DFT results

formula	system	method	remark	result
reaction Sc(Me-amd)Cp2* → Sc(CH3NC(CH3)NCH2)Cp2* + H* on Al/Sc-terminated Al3Sc(111) precovered with 15.3 Al per nm²	2.03 nm² cell, Me-amd: N,N'-dimethylacetamidinate	harmonic transition-state theory on optB88-vdW//rev-vdW-DF2	the same calculation in rev-vdW-DF2 missed its lab check on clean surfaces' barriers; the surface itself rearranges; the layer rearranges into a higher form than its reference, and a lower one may exist; only an estimate, as no saddle converged; may be too fast, as any rise to the separated fragments isn't counted	log10 of the forward rate constant in s⁻¹ (200 °C) -2.7; log10 of the forward rate constant in s⁻¹ (300 °C) -0.2; log10 of the forward rate constant in s⁻¹ (400 °C) 1.6; log10 of the reaction probability per collision from the gas (300 °C) -8.4
a shorted capacitor of polar (Pca21) Hf0.5Zr0.5O2 (001) between Ta-ended TaN(111) electrodes	8 cation planes thick, ordered alloy, rock-salt TaN strained to fit the film, abrupt single-domain model, polarization counted from cubic fluorite, with 1/2 F added for each outermost cation at its top interface, polarized toward the top interface	PBEsol on r2SCAN+rVV10 geometries	not checked against measurements; an electrode reconstructed; an electrode reconstructed in the reference capacitor; includes any change in the interface's reconstruction	energy change from the stoichiometric interface (relative to F2 at 0 K, uncorrected) -3.94 eV per F added
monoclinic Ga2O3	Be_{Ga}-S_{O} complex, charge 0, spin 1/2, on the Ga site with 4 O at a mean 1.84 Å and the O site with 3 Ga at a mean 1.91 Å, about Cs symmetry, nucleus: Ga with 5 O at 1.93 to 2.11 Å and 1 S at 2.32 Å, 2.32 Å from the atom with the most spin, mean of 2 alike	HSE	this charge is never the stable one; the isotropic part lacks core polarization	principal ⁶⁹Ga hyperfine value (smallest in size) -49.8 MHz; principal ⁶⁹Ga hyperfine value (middle in size) -50.3 MHz; principal ⁶⁹Ga hyperfine value (largest in size) -52.5 MHz
normal Ge–Ge bond carrying 2 additional H atoms close to the interface of GeO2 on Ge(001)	1.1 Å into the Ge from interface 1	HSE	one site in one model; the passivant doesn't stay bonded at the defect; its depth differs with its charge; this method missed its lab check	transition level above valence band of Ge (+2/0) 0.19 eV
reaction HCl* → Cl* + H* on Ni-terminated δ-Ni2Si(100) (axes b < a < c) precovered with 5.7 Cl per nm²	1.05 nm² cell	harmonic transition-state theory on optB88-vdW//rev-vdW-DF2	the same calculation in rev-vdW-DF2 missed its lab check on clean surfaces' barriers	log10 of the backward rate constant in s⁻¹ (300 °C, per site at unit coverages) 6.9
the aqueous cleavage of the Si-Si bond of Si(OH)2-Si on an edge of a ten-atom cage cut from silicon and capped with H, as on a (100) face (a cluster model of silicon) by water (helped by NH3)	3 further explicit waters, etchant at 1 mol/L, associative path	LC-ωPBE-D3(BJ)/SMD//B3LYP-D4	this method missed its lab check	Gibbs energy of the product complex relative to the separated reactants (25 °C) -61.5 kJ/mol
Mn diffusion along the (10-11)[1-210] symmetric tilt grain boundary in hcp Ru	-	GGA-PBEsol	the same calculation in r2SCAN missed its lab check	migration barrier of the pair of substitutional Mn and a vacancy on Ru sites (along [1-210]) 2.25 eV; migration barrier of the pair of substitutional Mn and a vacancy on Ru sites (along [10-1-2]) 2.89 eV; migration barrier of the Mn interstitial or interstitialcy (along [1-210]) 0.93 eV; migration barrier of the Mn interstitial or interstitialcy (along [10-1-2]) 2.27 eV
monoclinic HfO2(010) film contacted on both sides by W(110)	Hf atom (bonded to 5 O at 2.08 to 2.17 Å and 1 W at 3.18 Å; 4.3 Å from the defect's centre; 3.0 Å into the monoclinic HfO2(010) from the electrode's outer plane) at C on O's site (1.4 Å outside the electrode's outer plane) in a stack	r2SCAN ΔSCF	atoms' shifts narrowly missed their lab check; one small model of the interface; atoms move off their sites; a final state screened by an electron from the metal, up to 1 eV under the poorly screened one; the oxide's binding energies are probably too high	difference of the Hf 4f binding energy from that of gaseous HfF4 (the solid's counted from the Fermi level, and the gas's from the vacuum level) -8.86 eV